DFT results

Crystal & Symmetry & Case & Theory & Remark & Workfunction [eV] \\
\hline
ScVB4 & - & (11-20) film, about 8 Å thick & r²SCAN & - & 4.58 \\
At$_{4}$MgSn & - & neutral V$_\text{Sn}$ in a sheet, 36-atom cell & r2SCAN+rVV10 & - & 5.65 \\
PdPtSTe$_{3}$ & P3m1, trigonal & sheet, 1 layer & rev-vdW-DF2 & doubtful & 4.37 \\
Ga$_{4}$ScTi$_{2}$(101) surface & I4/mmm, tetragonal & 12.5 Å film & LDA & - & 4.64 \\
Mn$_{5}$Ta$_{4}$V(101) surface & P4/mmm, tetragonal & 8.8 Å film & HSE06 & - & 3.81 \\
IrTaZn$_{2}$(100) surface & I-4m2, tetragonal & 8.3 Å film & PBEsol & - & 4.74 \\
CaIn$_{2}$Ir$_{4}$Sn$_{4}$ & - & (001) film, about 14 Å thick (on the ordered crystal's own axes), with Si for the outermost Sn & r²SCAN & - & 4.84 \\
BaCa$_{4}$Sr$_{8}$(100) surface & I4/m, tetragonal & 14.8 Å film & PBEsol & - & 2.59 \\
Ti2CrCo & Fm-3m & (110) surface, 8.4 Å film & vdW-DF-C09 & - & 4.18 \\
BiRu$_{2}$Sc(110) surface & Fm-3m, cubic & 4.5 Å film & LDA & - & 3.45 \\
Ba$_{3}$Ga$_{2}$Ge$_{2}$(010) surface & Immm, orthorhombic & 10.0 Å film & WC & - & 1.30 \\
La6In2N & Fm-3m & (111) surface, 17.5 Å film & HSE06 & - & 3.04 \\
Ag$_{4}$Ga$_{5}$Zn$_{2}$(110) surface & C2/m, monoclinic & 8.7 Å film & r²SCAN & - & 4.23 \\
NTiV(100) surface & P4/nmm, tetragonal & 7.5 Å film & BEEF-vdW & - & 3.66 \\
CrO$_{4}$U(001) surface & P2$_{1}$/c, monoclinic & 5.3 Å film & PBEsol & doubtful & 3.59 \\
InMgPt(110) surface & F-43m, cubic & 6.7 Å film & mBEEF & - & 4.09 \\
IrRh$_{2}$Zn(100) surface & I-4m2, tetragonal & 7.6 Å film & TM & - & 4.98 \\
CaRhSi(100) surface & P4/nmm, tetragonal & 10.2 Å film & HISS & - & 3.47 \\
Au$_{4}$CaSc & - & (110) film, about 10 Å thick, with Cu for the outermost Au & HSE06 & - & 3.23 \\
CGaHfTa(11-20) surface & P-3m1, trigonal & 7.9 Å film & r²SCAN & - & 3.45 \\
VPt4Pd2 & C2/m & (110) surface, 7.0 Å film & optPBE-vdW & - & 5.29 \\
Ag$_{2}$BaZn$_{2}$(100) surface & I4/mmm, tetragonal & 7.1 Å film & r²SCAN & - & 3.19 \\
AlPt$_{2}$Sc$_{3}$(100) surface & Immm, orthorhombic & 5.3 Å film & HISS+SOC & - & 3.64 \\
Au$_{2}$InZr$_{3}$(110) surface & P4/mmm, tetragonal & 8.7 Å film & r2SCAN+SOC & - & 3.87 \\